{"compound": "trigonal TiPt4Se5Te5", "space_group": "P3m1, trigonal", "system": "Ti(i)^0 defect, 45-atom cell, μ_i = μ_i(pure element)", "method": "DFT-LDA", "remark": "doubtful: it includes the strain energy of another functional's geometry", "E_form [eV]": -1.80}
{"compound": "hexagonal Au4Ag7", "space_group": "P-6m2, hexagonal", "system": "V(Au)^0 defect (10-fold site), Au-rich limit, 33-atom supercell", "method": "PET-OMat-S (machine-learned potential)", "E_form [eV]": 0.78}